When the recoil ejection of Hf from the surface of hydroxylated monoclinic HfO2(001), with 7.6 bridging OH per nm² (kick along the outward normal to the Hf atom, which has 6 Hf-O bonds to the surface and lies 1.70 Å below the highest atom, 1.06 nm² cell at 0 K, one trajectory after a recoil of 12.63 eV, the departing fragment being the kicked atoms with any ligands that hung on them, less any that have broken away) is calculated with r2SCAN molecular dynamics (remark: may be off, as the trajectory didn't conserve energy well), the μ of the departing fragment within its integration spheres at 199.25 fs is 0.00 μ_B, the μ of the departing fragment within its integration spheres at 249.91 fs is 0.00 μ_B, the μ of the departing fragment within its integration spheres at 318.91 fs is 0.00 μ_B, the μ of the departing fragment within its integration spheres at 383.41 fs is 0.00 μ_B, the μ of the departing fragment within its integration spheres at 449.41 fs is 0.00 μ_B and the μ of the departing fragment within its integration spheres at 528.91 fs is 0.00 μ_B.

When the recoil ejection of Ge from the surface of p(2×2)-reconstructed Ge(100) slab (initially adsorbate-free, tilted dimers) with O added at a surface density of 3.1 nm⁻² (kick along the outward normal to the Ge atom, which has 1 Ge-Ge and 3 Ge-O bonds to the surface and is outermost, 1.28 nm² cell at 0 K, one trajectory after a recoil of 4.322 eV, the departing fragment being the kicked atoms with any ligands that hung on them, less any that have broken away) is calculated with r2SCAN molecular dynamics (remark: may be off, as the trajectory didn't conserve energy well), the μ of the departing fragment within its integration spheres at 16.39 fs is 0.00 μ_B, the μ of the departing fragment within its integration spheres at 34.39 fs is 0.00 μ_B, the μ of the departing fragment within its integration spheres at 58.39 fs is 0.00 μ_B, the μ of the departing fragment within its integration spheres at 88.39 fs is 0.00 μ_B, the μ of the departing fragment within its integration spheres at 124.39 fs is 0.00 μ_B and the μ of the departing fragment within its integration spheres at 169.39 fs is 0.00 μ_B.

When the recoil ejection of WH from the surface of initially bare W(110), then modified (added H: 7.1 per nm²) (kick along the outward normal to the group WH as a whole with ligands that it shared with its neighbours, which has 10 W-W, 2 W-H and 2 H-W bonds to the surface and whose W lies 1.07 Å below the highest atom, 0.85 nm² cell at 0 K, one trajectory after a recoil of 11.43 eV, the departing fragment being the kicked atoms with any ligands that hung on them, less any that have broken away) is calculated with r2SCAN molecular dynamics, the μ of the departing fragment within its integration spheres at 167.08 fs is 4.38 μ_B, the μ of the departing fragment within its integration spheres at 215.22 fs is 4.51 μ_B and the μ of the departing fragment within its integration spheres at 267.94 fs is 4.54 μ_B.